crystal; space group; case; functional; net spin moment [μB/atom]; lab value
MoVS3Se; P3m1; -1.2% biaxial strain in the (0001) plane; PBE+D3(BJ); 0.11; -
TiNb2MoCo8; P-4m2; -2% biaxial strain in the (100) plane; PBE; 0.27; -
α-Fe2O3; R-3c, No. 167; +4.5% biaxial strain in (0001), no Poisson relaxation; rSCAN; 0.00; unstrained Fe2O3 (α (hematite), R-3c): saturation moment per atom 0.002 μB (in a saturating field, along perpendicular to [111], weak ferromagnetic moment of canted antiferromagnet)
FeCoB2; P21/m; -; r2SCAN; 0.30; -
monoclinic Cr3MnSe4; P2/m, No. 10; +2.4% [100] uniaxial strain; RPBE; 0.10; -
rhombohedral Cr2S3; R-3, No. 148; -; r2SCAN; 0.00; -
tetragonal CoNiO6Sb2; P4mm, No. 99; -; PBE; 0.12; -
tetragonal NbO4Ti; I-4m2, No. 119; -; LDA; 0.09; -